Computed values

DFT (PBEsol) predicts that BaBi2 (space group P21/m, #11) has a V/N of 35.9 Å³ per atom.
vdW-DF3-opt2 gives ScSbSe3 (space group P21/m) a CBM effective mass of 0.72 mₑ.
mBEEF gives ZrNbSi2Bi2 (space group P4mm, #99) (uniaxial [001] strain of +1.2%) (remark: doubtful) an electronic density of states near the Fermi level (within about 0.2 eV) of 0.285 states/eV per atom.
r2SCAN meta-GGA predicts that Fe3Au8 (space group C2/m) (on the lattice of Fe3Pd8) has a magnetic moment per atom of 0.89 μ_B/atom.
SevenNet-0+D3(BJ) (machine-learned potential) gives LiScSn2O6 (space group R3) an elastic tensor component C44 of 69.77 GPa, a ν_VRH of 0.292, an isotropic aggregate VP of 6.343 km s⁻¹, a polycrystalline transverse sound velocity of 3.441 km s⁻¹ and a θD from the mean sound velocity of 505.2 K.
TM gives TeSeO4 (space group P-1) (remark: doubtful: it includes the strain energy of another functional's geometry) a heat of formation of -0.90 eV per atom.
DSH predicts that SnHgZn2S4 (space group I-42m, #121) has a theoretical band gap of 2.01 eV.
AK13 gives FrTlMnF5 (space group Pmmm) a magnetic moment per atom of 0.00 μ_B/atom.
r2SCAN meta-GGA gives Ba3Y2MoO9 (space group P-3m1, #164) a heat of formation of -3.24 eV per atom.
PET-MAD-S 1.6 (machine-learned potential) predicts that InGa6As5P2 (space group Imm2) has a polycrystalline shear modulus in the Voigt-Reuss-Hill approximation of 40.24 GPa, an E_Hill of 100.1 GPa, a ν_VRH of 0.244, a Vickers hardness (empirical model) of 6.076 GPa, an isotropic aggregate VP of 4.854 km s⁻¹ and a polycrystalline transverse sound velocity of 2.825 km s⁻¹.
PET-OMat-S (machine-learned potential) gives hexagonal iron monogermanide a polycrystalline shear modulus in the Voigt-Reuss-Hill approximation of 78.23 GPa, an E_Hill of 197.1 GPa, an elastic tensor component C11 of 270.4 GPa, an elastic tensor component C12 of 126.2 GPa, an elastic tensor component C13 of 50.67 GPa and an elastic tensor component C33 of 247.8 GPa.
DFT (PBEsol) gives PtCo2PdNi4 (space group Pmmm, #47) (uniaxial [100] strain of -1%) an electronic density of states near the Fermi level (within about 0.2 eV) of 1.439 states/eV per atom, a spin polarisation of the electronic states near the Fermi level of -75.70 %, a highest spin magnetic moment among all atomic sites of 1.782 μ_B, a total energy per atom referenced to zero strain of 0.647 meV per atom and a tension-positive uniaxial stress of -1.671 GPa.